[DFT (PBEsol)] Ni4ZnO5 [Immm] (remark: not the ground state): net magnetic moment = 0.6 μB/atom
[DFT-LDA] ordered In0.4Ga0.2Al0.4As [Imm2]: mean electron effective mass = 0.04 m_e
[DFT-LDA] Cs2MgBr4 [I4/mmm], (1 0 0)-oriented surface, film thickness 13.4 Å: calculated smallest direct gap = 3.752 eV
[rev-vdW-DF2] WVS4 [Cm]: volume = 17 Å³/atom
[DFT (r2SCAN)] CoAuSn4 [P4/mmm], (101) surface, 7.4 Å film: work function = 4.4 eV
[hybrid DFT (HSE06)] BaCaSi [Pnma], (0 1 0)-oriented surface, film thickness 12.5 Å: ionization energy = 2.9 eV
[vdW-DF-cx] SrLaIr [P3m1], neutral lanthanum interstitial, 27 atoms per supercell, pure elements as reference (remark: doubtful: it includes the strain energy of another functional's geometry): formation energy = 0.2 eV
[DFT-LDA] LaNiRuGe2 [I-4m2] (remark: doubtful: it includes the strain energy of another functional's geometry): formation energy = -0.6 eV/atom
[DFT (r2SCAN)] VB3 [R-3m], (11-20)-oriented surface, film thickness 7.3 Å: work function = 4.9 eV
[DFT-LDA] MgInSiN3 [Cc]: volume = 12 Å³/atom
[DFT (PBEsol)] Ba2Mg4GaSn3 [C222], cadmium substituting for magnesium (site 2 of 3), 1 out of 12: substitution energy = 0.2 eV
[DFT (r2SCAN)] FeCoPd2As2 [P-4m2] (remark: doubtful): volume = 14 Å³/atom